InGaZnO4 (R3m) with Ti on 25% of the Ga sites (3.1×10²¹ cm⁻³) (crystal with Ga and Zn in separate layers, periodic array of neutral dopants, at the undoped r2SCAN lattice, no spin-orbit coupling) was studied in TASK on r2SCAN geometries (remark: not checked against measurements; dopant states pin the Fermi level, so the carrier count is an estimate), where its mean energy of the lowest minority-spin Ti d level in the conduction band (above the valence band edge) equals 4.91 eV, its bottom of the lowest minority-spin Ti d level in the conduction band (above the valence band edge) equals 4.79 eV, its top of the lowest minority-spin Ti d level in the conduction band (above the valence band edge) equals 5.07 eV, its filling of the lowest minority-spin Ti d level in the conduction band equals 0.0 % and its share on Ti of the lowest minority-spin Ti d level in the conduction band equals 62 %.